Simulation summary

With revPBE, we obtain for Hf$_4$PbSnBa$_2$O$_{12}$ (space group Pmm2) (remark: doubtful: it includes the strain energy of another functional's geometry) an energy of mixing from BaPbHf2O6 and BaSnHf2O6 in the Amm2 structure of -0.474 meV/atom.